Computed values

Calculations on NdSb (P4/mmm) with r2SCAN+rVV10 yield a L* (CIELAB colour) of 75, an a* of 0.00, a yellowness (b*) of -2 and a C* (CIELAB color) of 2. With r2SCAN meta-GGA, we obtain for Mg5Pt4Ag (P4/mmm) a L* (CIELAB colour) of 86, an a* of 1, a yellowness (b*) of 4 and a C* (CIELAB color) of 4.